HfO2 in the tetragonal P42/nmc structure with Gd replacing 6.25% of the cations, charge-balanced by vacancies on 1.56% of the O sites, on a (001) polar-phase template at +3% epitaxial strain, in its own energetically favored orientation, one Hf30Gd2O63 quasirandom configuration; r2SCAN+rVV10 (remark: the tetragonal cell is distorted, and is tetragonal only on average); Gd effective coordination number: 7.5; mean bond length around Gd: 2.368 Å; Hf effective coordination number: 6.1; mean bond length around Hf: 2.114 Å; O effective coordination number: 3.1; mean bond length around O: 2.124 Å
antipolar orthorhombic (Pbca) Hf0.5Zr0.5O2 with Gd on 6.25% of the cation sites and compensating vacancies on 1.56% of the O sites, clamped to the polar phase's (001) plane at -3% biaxial strain, in its own lowest orientation, one quasi-random Hf15Zr15Gd2O63 cell; r2SCAN+rVV10; Gd effective coordination number: 6.4; mean bond length around Gd: 2.284 Å; Hf effective coordination number: 6.8; mean bond length around Hf: 2.126 Å; Zr effective coordination number: 6.7; mean bond length around Zr: 2.139 Å